ClF3/m-HfO2(-111) (clean surface), associative (non-dissociative) adsorption at 0.76 nm⁻² by RPBE-D3//r2SCAN+rVV10 (remark: not checked against measurements; at best metastable, as a reacted form is lower in r2SCAN+rVV10) => binding energy to the surface (negative if bound) -1.30 eV
InGaZnO4 (amorphous, low density, 5.53 g/cm³), O atom (bonded to 1 In, 1 Ga and 1 Zn; 2.84 Å from the defect) at an O vacancy holding one H (charge +1; as H on metal; the missing O was bonded to 3 In and 1 Ga; nearest metals Ga at 1.9 Å, In at 2.5 Å, In at 2.5 Å, In at 2.6 Å and Ga at 3.3 Å) by HSE06 on r2SCAN geometries (remark: such values missed their lab check; a learned potential made the glass) => electric quadrupole coupling constant C_Q of the O-17 nucleus 5.37 MHz
gas-phase reaction SiCl4 + N2H4 → SiCl3NHNH2 + HCl by ωB97X-D3(BJ) => r(Si–N) for the bond formed in the first product 1.68 Å, Si-N Mayer BO (bond formed, product 1) 1.37, Hirshfeld partial charge on the Si atom of the first product 0.37 e, length of the newly formed H–Cl bond in the second product 1.28 Å, Mayer's bond order for the new hydrogen-chlorine bond in the second-listed product 0.99
Cu, Pt_{Cu} by RPBE (remark: the same calculation in PBEsol missed its lab check) => relaxation volume 4.3 Å^3, biaxial strain coefficient of the formation energy, (111) plane, tensile strain positive -43 meV/%, slope of defect formation energy vs. axial tensile strain, uniaxial stress in the [100] direction -6 meV/%
clean Si0.25Ge0.75(001)-(2×1) surface, reaction AsH3(g) → AsH2* + H* (dissociative adsorption) at the two atoms of one dimer (bare Si and bare Si), periodic surface cell, 2.51 nm² by HSE06-D3(BJ)//r2SCAN+rVV10 (remark: not checked against measurements; one random arrangement of the alloy) => ΔE_ads before reaction (negative if bound) -1.17 eV, product energy referenced to the separated reactants -2.52 eV
FeSi-type RuSi, Sn_{Si}, under the most favourable growth conditions for the dopant, Δμ_Sn = -0.25 eV and Δμ_Si = -1.32 eV relative to the elemental phases by r2SCAN with HSE06 band edges (remark: an unsure finite-size correction; the defect may not keep this charge in a larger cell; not checked against measurements) => formation energy (charge -2, Fermi level at VBM) 2.59 eV
amorphous indium gallium zinc oxide with an atomic ratio of In:Ga:Zn = 2:1:2, O atom (neighbours Ga at 1.86 Å (which has 4 O), Zn at 1.94 Å (3 O), Zn at 2.05 Å (4 O), Zn at 2.06 Å (4 O); 2.91 Å from the defect) at an O vacancy (charge +1; the missing O was bonded to 2 In and 2 Zn; nearest metals Zn at 1.8 Å, Zn at 1.9 Å, In at 2.2 Å, In at 2.6 Å and Ga at 3.3 Å) by HSE06 on r2SCAN geometries (remark: a learned potential made the glass; it may ionize in a larger cell; this form is never the stable one in HSE06) => N_s↑ − N_s↓ in the atom's PAW sphere 0.007 electrons, n_p↑ − n_p↓ within the atomic PAW sphere 0.043 electrons
aluminum oxide (Al2O3), recoil event initiated on the aluminum sublattice, corundum lattice, 190-atom box at 0 K, 42.8 eV transferred to an atom with 6 bonds to O, knock-on direction roughly 3° from [11-20], 29° from heading straight at a bonded atom, Al atom 4.8 Å ahead lying 0.2 Å off the initial line of flight, single simulation by r2SCAN (remark: not checked against measurements) => excess potential energy ΔE_pot over the pristine lattice at the trajectory's highest-energy snapshot 27.67 eV
Ge(111)-2×2 with adatoms, otherwise clean, reaction Cl* + H* → HCl(g) (recombinative desorption) at an adatom and the nearest rest atom (Ge-Cl and Ge-H), periodic surface cell, 1.66 nm² by transition-state theory on r2SCAN+rVV10 (remark: this method missed its lab check on barriers; the products lie above the transition state) => log k (base 10, s⁻¹), 300 °C 2.8, log k (base 10, s⁻¹), 400 °C 4.3, log k (base 10, s⁻¹), 500 °C 5.5
Al in Fm-3m, B trapped at a vacancy, B next to 5 Al by r2SCAN => d_min(B-Al) 2.10 Å, off-centre distance of boron from the closest ideal aluminum site (vacated) 1.80 Å
the gas-phase dissociation In(NH2)3 → In(NH2)2 + NH2 by B2GP-PLYP-D3(BJ)//ωB97X-D3(BJ) (remark: not checked against measurements) => bond cleavage energy at 0 K 3.00 eV
Ir(111)-(2×2) with 0.25 ML of O in fcc sites, C atom (in C9H15Pt; bonded to 3 C and Pt) of the adsorbed product of the step Pt(MeCp)Me3 → C9H15Pt* + H* (Pt(MeCp)Me3 dissociates at a C-H bond of the ring's methyl), areal coverage of 0.98 per square nanometer by r2SCAN on r2SCAN+rVV10 geometries (remark: the product may have lower forms) => Bader charge on C in the ground state -0.06 e, final-state partial charge on C from Bader analysis, including the charge of the core hole -1.19 e, adsorbate's uptake of Bader electrons in response to core ionisation (overstates the charge transfer) 0.75